{"compound": "Ag2RhSrF8", "space_group": "I-4m2", "system": "at 8 GPa", "method": "DFT (PBEsol)", "density of states N(E) averaged over approximately E_F ± 0.4 eV [states/eV per atom]": 0.406, "spin polarization near E_F [%]": 66.92, "maximum local spin moment [μB]": 0.771}
{"compound": "CaPd4O8", "space_group": "R-3m", "system": "+1.5% biaxial strain in the (0001) plane", "method": "r2SCAN+rVV10", "remark": "doubtful: the average over energy may be far from the value at the Fermi level itself, and can even change the other way", "density of states N(E) averaged over approximately E_F ± 0.4 eV [states/eV per atom]": 0.726}
{"compound": "AlB5N3Sb3", "space_group": "Amm2", "method": "OFR2", "remark": "doubtful", "density of states N(E) averaged over approximately E_F ± 0.4 eV [states/eV per atom]": 0.243}
{"compound": "ZrHf3Sb2As2", "space_group": "P-3m1", "system": "-1.5% biaxial strain in the (10-10) plane", "method": "r2SCAN-L", "remark": "doubtful: the average over energy may be far from the value at the Fermi level itself, and can even change the other way", "density of states N(E) averaged over approximately E_F ± 0.4 eV [states/eV per atom]": 0.299}
{"compound": "Ir7CoPd4", "space_group": "C2", "method": "rev-vdW-DF2", "density of states N(E) averaged over approximately E_F ± 0.4 eV [states/eV per atom]": 1.202, "spin polarization near E_F [%]": -0.90, "maximum local spin moment [μB]": 1.687}
{"compound": "InB2NAs2", "space_group": "P3m1", "method": "OFR2", "density of states N(E) averaged over approximately E_F ± 0.4 eV [states/eV per atom]": 0.184}
{"compound": "Ta4Sn4TeSe3", "space_group": "I4mm", "method": "TASK", "density of states N(E) averaged over approximately E_F ± 0.4 eV [states/eV per atom]": 0.353}
{"compound": "MnV3Zn2O8", "space_group": "R-3m", "system": "-1.5% biaxial strain in the (0001) plane", "method": "BEEF-vdW", "density of states N(E) averaged over approximately E_F ± 0.4 eV [states/eV per atom]": 0.516, "spin polarization near E_F [%]": 80.49, "maximum local spin moment [μB]": 3.837}